{"compound": "trigonal Pd6SnTe2", "space_group": "P31m, no. 157", "system": "Te-site Se (Se(Te)), sublattice concentration 1/12", "method": "r²SCAN", "remark": "doubtful: it includes the strain energy of another functional's geometry", "substitution energy E_sub [eV]": 0.13}
{"compound": "tetragonal Au2Hf2In", "space_group": "P42/mnm, no. 136", "system": "In-site Pb (Pb(In)), sublattice concentration 1/8", "method": "PBEsol", "substitution energy E_sub [eV]": 0.79}
{"compound": "Si11C", "space_group": "P-4m2", "system": "Ge substituting for Si (site 4 of 6), 1 in 44", "method": "optB88-vdW", "remark": "doubtful: it includes the strain energy of another functional's geometry", "substitution energy E_sub [eV]": 0.19}
{"compound": "hexagonal CNTa2", "space_group": "P-6m2, no. 187", "system": "C-site S (S(C)), sublattice concentration 1/8", "method": "PBEsol", "substitution energy E_sub [eV]": -1.13}
{"compound": "Y2CuGa", "space_group": "P4/mmm", "system": "Li substituting for Ga, 1 in 8", "method": "PBEsol", "substitution energy E_sub [eV]": 1.18}
{"compound": "monoclinic Cu3O8V2", "space_group": "P21/c, no. 14", "system": "vanadium-site W (W(V)), sublattice concentration 1/4", "method": "r²SCAN", "remark": "not the ground state; doubtful", "substitution energy E_sub [eV]": 0.78}
{"compound": "tetragonal GeHf2", "space_group": "I4/mcm, no. 140", "system": "Hf-site Ti (Ti(Hf)), sublattice concentration 1/16", "method": "vdW-DF2", "remark": "doubtful: it includes the strain energy of another functional's geometry", "substitution energy E_sub [eV]": 0.25}
{"compound": "tetragonal CaPd12Sn3", "space_group": "P4/mmm, no. 123", "system": "Sn-site Pb (Pb(Sn)) (site 2 of 2), sublattice concentration 1/6", "method": "r2SCAN+SOC", "substitution energy E_sub [eV]": 0.83}
{"compound": "orthorhombic Ge4La2Ni3Pt", "space_group": "C222, no. 21", "system": "Ge-site As (As(Ge)) (site 1 of 3), sublattice concentration 1/12", "method": "r²SCAN", "substitution energy E_sub [eV]": -0.43}
{"compound": "tetragonal Ga4Ni3RuY2", "space_group": "P-4m2, no. 115", "system": "Ga-site Al (Al(Ga)) (site 2 of 3), sublattice concentration 1/16", "method": "PBEsol", "substitution energy E_sub [eV]": -0.02}
{"compound": "cubic AsCu3S4", "space_group": "P-43m, no. 215", "system": "Cu-site W (W(Cu)), sublattice concentration 1/12", "method": "r2SCAN+SOC", "remark": "doubtful: it includes the strain energy of another functional's geometry", "substitution energy E_sub [eV]": 0.29}
{"compound": "Cu3Au-type Cu3Pt", "system": "Cu-site Fe (Fe(Cu)), sublattice concentration 1/24", "method": "PET-OMat-S (machine-learned potential)", "substitution energy E_sub [eV]": 0.24}
{"compound": "tetragonal As2In7P5", "space_group": "I-4m2, no. 119", "system": "In-site Pb (Pb(In)) (site 2 of 4), sublattice concentration 1/14", "method": "rev-vdW-DF2", "remark": "doubtful", "substitution energy E_sub [eV]": 1.09}
{"compound": "tetragonal RuSn2", "space_group": "I4/mcm, no. 140", "system": "Ru-site Rh (Rh(Ru)), sublattice concentration 1/8", "method": "r²SCAN", "substitution energy E_sub [eV]": -0.88}
{"compound": "orthorhombic Al2CuO4", "space_group": "Fddd, no. 70", "system": "Cu-site Ge (Ge(Cu)), sublattice concentration 1/4", "method": "r²SCAN", "remark": "doubtful: the cells may differ in a second way, such as a distortion that only some of them made, so their differences needn't come from the stated change", "substitution energy E_sub [eV]": -1.94}
{"compound": "hexagonal N2PbTi4Zn", "space_group": "P-6m2, no. 187", "system": "Ti-site Co (Co(Ti)) (site 2 of 2), sublattice concentration 1/16", "method": "HSE06", "remark": "doubtful: it includes the strain energy of another functional's geometry", "substitution energy E_sub [eV]": 3.01}
{"compound": "La2MoO6", "space_group": "P21/c", "system": "Nb substituting for Mo, 1 in 4", "method": "PBEsol", "substitution energy E_sub [eV]": -0.17}
{"compound": "TiSi2-type Al₂Ru", "system": "Bi atom occupying an Al lattice site, site fraction 1/16", "method": "r²SCAN", "substitution energy E_sub [eV]": 4.37}
{"compound": "monoclinic ordered Cd0.375Zn0.625S0.625Se0.375", "space_group": "Cm, no. 8", "system": "Se-site Br (Br(Se)) (next to 2 Cd and 2 Zn), sublattice concentration 1/6", "method": "r²SCAN", "substitution energy E_sub [eV]": 1.39}
{"compound": "A15 Mo3Si", "space_group": "Pm-3n", "system": "Pd substituting for Si, 1 in 8", "method": "SevenNet-0 (machine-learned potential)", "substitution energy E_sub [eV]": 1.58}
{"compound": "BaPt2As2", "space_group": "I4/mmm", "system": "Ge substituting for As, 1 in 10", "method": "HSE06", "remark": "doubtful: it includes the strain energy of another functional's geometry", "substitution energy E_sub [eV]": 0.15}
{"compound": "YSc2AlN4", "space_group": "Cmmm", "system": "Se substituting for N (next to 1 Al, 4 Sc and 1 Y), 1 in 16", "method": "r2SCAN+SOC", "substitution energy E_sub [eV]": 2.88}
{"compound": "rhombohedral B2BaO6Pb", "space_group": "R-3, no. 148", "system": "O-site N (N(O)), sublattice concentration 1/24", "method": "r²SCAN", "substitution energy E_sub [eV]": 4.66}
{"compound": "orthorhombic AlMg5Pt6", "space_group": "Immm, no. 71", "system": "Pt-site Au (Au(Pt)) (13-fold site), sublattice concentration 1/12", "method": "LDA", "remark": "doubtful: it includes the strain energy of another functional's geometry", "substitution energy E_sub [eV]": 0.74}
{"compound": "triclinic Hg2Mo2O7", "space_group": "P-1, no. 2", "system": "Mo-site Ta (Ta(Mo)) (site 1 of 2), sublattice concentration 1/8", "method": "r2SCAN+rVV10+SOC", "remark": "doubtful: it includes the strain energy of another functional's geometry", "substitution energy E_sub [eV]": -1.12}
{"compound": "trigonal Se6TaTe2W3", "space_group": "P3m1, no. 156", "system": "Se-site Cl (Cl(Se)) (site 6 of 6), sublattice concentration 1/18", "method": "r2SCAN+rVV10+SOC", "remark": "doubtful: it includes the strain energy of another functional's geometry", "substitution energy E_sub [eV]": 0.96}
{"compound": "thortveitite-type Sc2Ge2O7", "space_group": "C2/m", "system": "In substituting for Ge, 1 in 6", "method": "HSE06", "substitution energy E_sub [eV]": 3.97}
{"compound": "Ta2MoMn", "space_group": "P4/mmm", "system": "Zr substituting for Ta, 1 in 16", "method": "PBEsol", "substitution energy E_sub [eV]": 0.43}
{"compound": "Cu3SbSe4", "space_group": "I-42m", "system": "Sn substituting for Cu (site 2 of 2), 1 in 12", "method": "PBEsol", "substitution energy E_sub [eV]": 0.60}
{"compound": "orthorhombic CdCu2Se4Si", "space_group": "Pmn21, no. 31", "system": "Cu-site As (As(Cu)), sublattice concentration 1/8", "method": "r2SCAN+D3(BJ)", "remark": "doubtful: it includes the strain energy of another functional's geometry", "substitution energy E_sub [eV]": 2.36}
{"compound": "Z-phase CrNNb", "system": "Cr-site In (In(Cr)), sublattice concentration 1/8", "method": "HSE06", "substitution energy E_sub [eV]": 1.97}
{"compound": "triclinic As2Ga7N2P3", "space_group": "P1, no. 1", "system": "N-site O (O(N)) (site 2 of 2), sublattice concentration 1/4", "method": "r2SCAN+D3(BJ)-ATM", "substitution energy E_sub [eV]": -1.73}